Calculated properties

When intermetallic ZrNbRe2 (space group P4/mmm) (sheared by +1.12% between the [100] and [001] axes) is calculated with DFT (PBEsol), the theoretical band gap is 0.00 eV. We ran DFT (PBEsol) on intermetallic IrGa2 (space group Immm) and found that its theoretical band gap is 0.00 eV. When W2S3Se (space group Pm) is calculated with HSE06+D3, the theoretical band gap is 1.63 eV. When ordered Ga0.125Al0.875N (space group Cmmm) (-2% equibiaxial strain in (001)) is calculated with hybrid DFT (HSE06), the theoretical band gap is 5.08 eV. We ran HISS on 1T-VSe2 (space group P-3m1) (sheared by +4.5% between the [1-100] and [11-20] axes) and found that its theoretical band gap is 0.00 eV. We ran DFT (LDA) on TlO3Cl (space group R3m) and found that its theoretical band gap is 4.29 eV. When Mg4Au3Ga (space group P4/mmm) is calculated with rev-vdW-DF2, the theoretical band gap is 0.00 eV. When intermetallic Ru3Zn (space group P4/mmm) (same cell size and shape as Co3Zn) is calculated with DFT (LDA), the theoretical band gap is 0.00 eV. When Na2BaSiTe4 (space group I-42m) is calculated with hybrid DFT (HSE06), the theoretical band gap is 1.79 eV. We ran hybrid DFT (HSE06) on CaGaAlSe2S2 (space group P2_1) (-0.8% equibiaxial strain in (010)) and found that its theoretical band gap is 2.31 eV. We ran B3PW91 on GeSbO2I (space group I4mm) and found that its theoretical band gap is 2.41 eV. We ran PBE0 on GdAsO4 (space group I4_1/amd) and found that its theoretical band gap is 6.83 eV.